Calculated properties

formula; symmetry; method; remark; top zone-centre optical mode [cm-1]
SnCuSbSe3; No. 11; r2SCAN+rVV10; "has imaginary modes; without LO-TO splitting"; 183
post-perovskite RhCaO3; -; DFT-r2SCAN; without LO-TO splitting; 606
MgPSeS2; No. 12; r2SCAN+rVV10; without LO-TO splitting; 567
perovskite-type rubidium niobate; No. 38; DFT-r2SCAN; without LO-TO splitting; 640
AlInMnSe4; No. 82; r2SCAN+rVV10; without LO-TO splitting; 365
GaAl(PO4)2; C2; DFT-r2SCAN; without LO-TO splitting; 1207
MoGaSrO5; No. 15; r2SCAN+U; "has imaginary modes; without LO-TO splitting"; 806
Sr2NiMoO6 (strontium nickel molybdate); No. 87; PBEsol+U; without LO-TO splitting; 812